β-silicon nitride (P6₃/m), aluminum at the silicon position (AlSi), charge 0, spin 1/2, about Cs symmetry, nucleus: N with 3 Si at 1.74 to 1.76 Å, 2.82 Å from the atom with the most spin, mean of 2 alike; HSE06; smallest-magnitude principal value of the ¹⁴N hyperfine tensor: 1.05 MHz; ¹⁴N HFC principal value A_ii (second largest in magnitude): 1.06 MHz; ¹⁴N hyperfine A-tensor eigenvalue with the largest absolute value: 19.7 MHz; core spin-polarisation contribution to the ¹⁴N Fermi contact term: -6.08 MHz
zinc blende Ge₀.₅Si₀.₅ (F-43m), tin at the silicon position (SnSi), ordered host, defect in charge state 0; PBEsol (partly with r²SCAN force constants) + T-matrix (remark: not checked against measurements; the real, disordered material conducts heat much less well); resonance frequency for phonon scattering: 2.0 THz
amorphous In-Zn oxide (In:Zn = 1:3), In atom (bonded to 5 O; 3.80 Å from the defect) at an O vacancy (charge +2; the missing O was bonded to 4 Zn; nearest metals Zn at 2.4 Å, Zn at 2.5 Å, Zn at 2.5 Å, Zn at 2.6 Å and Zn at 2.8 Å); r2SCAN (remark: not checked against measurements; a learned potential made the glass; without the cell's charged background, about 0.2 eV higher per unit of positive charge; with the core hole its sign may differ); In 1s BE shift (initial state only) vs. mean In BE of the defect-free film: 0.25 eV; In 1s binding energy shift without final-state effects, relative to the same atom in the absence of the defect: 0.12 eV
an isolated pair of neutral Tc and Ir atoms, lowest electronic state found, classical scattering by the repulsive part of the potential, Tc striking Ir at rest, by laboratory energy; scalar-relativistic r²SCAN (remark: not checked against measurements); nuclear stopping cross section at 151 eV: 325 eV Å²; nuclear stopping cross section at 453 eV: 668 eV Å²; nuclear stopping cross section at 1509 eV: 1340 eV Å²; nuclear stopping cross section at 4528 eV: 2260 eV Å²
a single Ru adatom on Cu(100) with Ag in a quarter of its top layer; RPBE (remark: not checked against measurements; the adatom is metastable, as it's lower once it enters or rearranges the surface; the added element's arrangement is assumed); minimum activation energy for surface diffusion by hopping: 0.633 eV; E_a (exchange mechanism, adatom with surface atom): 0.230 eV
La-doped wurtzite GaN with La on 16.7% of cation sites, film orientation (0001), +2% biaxial strain, single quasi-random Ga₄₀La₈N₄₈ supercell, mono-domain; r²SCAN+rVV10 (remark: not checked against measurements); elastic stiffness coefficient c11 (Voigt notation): 239 GPa; elastic stiffness coefficient c12 (Voigt notation): 105 GPa; elastic stiffness coefficient c13 (Voigt notation): 94 GPa; elastic stiffness coefficient c33 (Voigt notation): 270 GPa; elastic stiffness coefficient c44 (Voigt notation): 70 GPa
cubic ordered In₀.₇₅Al₀.₂₅As (P-43m), interstitial zinc (Znᵢ), alloy with an ordered atomic arrangement; DD-RSH-CAM + a hydrogenic model with r²SCAN's band mass (remark: a lower state may be missing; spin-orbit coupling matters here, and is left out; this method missed its lab check); trap level E_t − E_v (2+/+): 1.13 eV; trap depth E_c − E_t (2+/+): 0.02 eV; trap level E_t − E_v (+/0): 1.15 eV; trap depth E_c − E_t (+/0): 0.00 eV
hydroxylated (-111) surface of monoclinic ZrO₂, with 4.5 bridging OH groups per nm², reaction [C4H9S]* + MoCl5 → Cl* + [C4H9S]MoCl4 at a full inhibitor layer of butanethiol (bound by BuSH + OH* → C4H9S* + H2O; 3.0 per nm²), surface cell area 1.33 nm², p = 10 Pa; transition-state theory on r²SCAN+rVV10 (remark: not checked against measurements; in the adsorbed product the ligand only bridges to the surface; no saddle was found; the products lie above the transition state; with estimated vibrations); common logarithm of the net per-site reaction rate in s⁻¹ at 250 °C, competition from other reactions ignored: 2.0; common logarithm of the net per-site reaction rate in s⁻¹ at 400 °C, competition from other reactions ignored: 4.1; common logarithm of the net per-site reaction rate in s⁻¹ at 550 °C, competition from other reactions ignored: 4.0
polar orthorhombic (Pca21) ZrO₂ with Gd on 12.5% of the cation sites and F on 6.25% of the anion sites, relaxed lattice parameters and positions (zero stress), one Zr₂₈Gd₄O₆₀F₄ SQS, no configurational averaging; LDA (remark: not checked against measurements); mean electronic dielectric constant: 5.23
the reaction MoOCl2* → MoCl2* + O* on Mo(111); optB88-vdW//rev-vdW-DF2 (remark: this method puts whole depositions too far uphill); ΔE_rxn (species adsorbed separately): 0.02 eV
α-PbO₂-type polymorph of TiO₂ with 4 substitutional Zr (Ti site) per 8 TiO₂ units, space group P1, single quasi-random configuration, relaxed stress-free cell; HSE06 on r²SCAN+rVV10 geometries (remark: not checked against measurements; the α-PbO2-type cell is partly reconstructed; the α-PbO2-type cell's phonons weren't tested); computed energy gap: 4.70 eV
reaction Ir(MeCp)(chd)* → Ir(chd)* + (MeCp)* on Ir(211), chd: 1,3-cyclohexadiene; rev-vdW-DF2 (remark: this method puts whole depositions too far uphill); ΔE_rxn (species adsorbed separately): -1.39 eV
the gas-phase reaction AlH3 + HF → AlH2F + H2; ωB97M(2)//PBE0-D3(BJ) (remark: not checked against measurements; the reactants first form a complex; the barrier from the reactants' complex may be much higher); ΔH‡ (298 K), one step, relative to separated reactants: -31.5 kJ mol⁻¹
gas-phase dissociative electron attachment e⁻ + Mo(O)EtCl → Mo(O)Et + Cl⁻; CCSD(T)//ωB97X-D3(BJ) (remark: not checked against measurements; some of this molecule's thresholds have a large triples correction; a ground state's spin is unsure); thermochemical onset at 0 K: 1.19 eV
gadolinium-doped ZrO₂ in the polar Pca2_1 phase, Gd on 6.25% of cation sites with compensating V_O on 1.56% of O sites, film orientation (111), biaxial strain +2%, one Zr₃₀Gd₂O₆₃ SQS, switching path: uniform, via tetragonal; r²SCAN+rVV10 (remark: the tetragonal structure is distorted); mean anion displacement between the two polarization states, relative to the cations: 0.463 angstrom; average effective charge carried by an anion during switching: -1.99 e
bixbyite In2O3 (Ia-3), vacancy of In, charge +1, spin 1, on the In site with 6 O at a mean 2.19 Å, about C1 symmetry, nucleus: In with 5 O at 2.10 to 2.19 Å, 4.58 Å from the atom with the most spin, mean of 2 alike; DD-PBE0 on HSE06 geometries (remark: a lower, rearranged state exists; the state is in doubt); indium-115 quadrupole coupling constant eQV_zz/h: 291 MHz; net spin within the atom's Voronoi cell: -0.001 electrons
aqueous conversion of [Si(C6H4O2)3]²⁻ (octahedral, singlet, ligand bound by 6 phenolic O) to [Si(C6H4O2)2(C6H5O2)(OH)]²⁻ (octahedral, singlet, ligand bound by 5 phenolic O, protonated at phenolic O), balanced by liquid water; ligand, in any protonation state: catecholate; ωB97M-V/SMD//B3LYP-D4 with no outer waters (remark: not checked against measurements); standard Gibbs energy change at 25 °C: 30.8 kJ mol⁻¹
intermediate complex in the gas-phase protolytic reaction between IrF₆ and HCl forming IrClF₅ and HF, quartet, whose only reacting bonds are the old Ir-F and the new H-F; ωB97X-D3(BJ); Ir–F separation for the bond that undergoes scission in the reaction: 2.09 angstrom; Mayer bond index of the Ir-F bond that the reaction cleaves: 0.37; H–Cl separation for the bond that undergoes scission in the reaction: 1.82 angstrom; Mayer bond index of the H-Cl bond that the reaction cleaves: 0.28; iridium–chlorine distance for the bond that the reaction forms: 3.60 angstrom; Mayer bond order of the new Ir–Cl bond made by the reaction: 0.03
gas-phase reaction FeBr → Fe + Br; a collision-limit estimate on PBE0-D3(BJ) (remark: not checked against measurements; a ground state's spin is unsure); log10(k∞,max/s⁻¹) at 200 °C: -17.0; log10(k∞,max/s⁻¹) at 300 °C: -11.4; log10(k∞,max/s⁻¹) at 400 °C: -7.5
orthorhombic Si₂N₂O (disilicon dinitride oxide) (Cmc2₁), interstitial magnesium (Mgᵢ), lowest-energy state along the hop path; PBEsol (remark: not checked against measurements); lowest principal value of the force dipole tensor at defect charge q = +2, Fermi level at the top of the valence band (positive when it dilates the crystal): -11.9 eV; second-largest principal value of the elastic dipole tensor P_ij at q = +2 with the Fermi level at the valence band edge (positive sign for expansion): -11.3 eV; most positive principal value of the elastic dipole tensor for charge state +2, Fermi level pinned at the VBM (positive for an expansive defect): -9.4 eV
gaseous CoH(CO)3⁺, doublet, cation of: tricarbonylhydridocobalt; ωB97X-D3(BJ); q_Hirshfeld(Co): 0.28 e; q_Hirshfeld(H): 0.01 e; minimum Hirshfeld charge on a single CO ligand: 0.23 e; highest Hirshfeld charge on any carbonyl ligand: 0.24 e; Co Hirshfeld spin population: 1.08; H Hirshfeld spin population: -0.05
the gas-phase ion-pair formation e⁻ + SbCl2(NHMe) → SbCl2⁻ + NHMe⁺ (rearranged) + e⁻; ωB97M-V//ωB97X-D3(BJ) (remark: not checked against measurements; a ground state's spin is unsure); thermochemical onset at 0 K: 6.67 eV
amorphous Al₂O₃ surface with an OH density of 7.2 nm⁻², reaction Mo(cht)(CO)3 → Mo(cht)(CO)2* + CO (Mo(cht)(CO)3 = tricarbonyl(cycloheptatriene)molybdenum) at a full inhibitor layer of bis(dimethylamino)dimethylsilane (bound by SiMe2(NMe2)2 + H* → SiC4H12N* + C2H7N; 1.8 per nm²), 1.11 nm² surface unit cell; ωB97M-V//r²SCAN+rVV10 (remark: not checked against measurements; one patch of a glass that a learned potential made; the slab has a lower form); reaction energy to the fully separated products, referenced to the separated reactants: 1.24 eV
the gas-phase dissociative ionization e⁻ + GeH3Ph → GeH3 + Ph⁺ + 2 e⁻; B2GP-PLYP-D3(BJ)//ωB97X-D3(BJ) (remark: not checked against measurements); thermochemical onset at 0 K: 11.97 eV